Computed values

1. CaNaP (space group F-43m), (110) surface, 14.2 Å thick: r2SCAN calculated band gap 1.71 eV
2. GeSi13C2 (space group Cm), neutral O interstitial, 32-atom cell: PBEsol density of states within about 0.4 eV of the Fermi level 0.123 states/eV per atom
3. Sc4GeS3 (space group I4/mmm), (100) surface, 13.1 Å thick: vdW-DF-C09 density of states within about 0.2 eV of the Fermi level 0.411 states/eV per atom
4. 2H-NbSe2 (space group P63/mmc), neutral Nb vacancy, 24-atom cell: LDA density of states within about 0.4 eV of the Fermi level 0.621 states/eV per atom
5. ZnCa4Ba (space group P4/mmm), (110) surface, 5.4 Å thick: HSE06 (remark: doubtful: it includes the strain energy of another functional's geometry) surface energy 0.41 J/m²
6. K2UF6 (space group P-62m), (10-10) surface, 22.7 Å film: r2SCAN electron affinity 2.93 eV
7. In6NPAs4 (space group Pm), neutral As vacancy (site 2 of 4), 24-atom cell: r2SCAN calculated gap between filled and empty levels 0.000 eV
8. AgIrLa2 (space group R-3m): PBEsol formation energy -0.42 eV per atom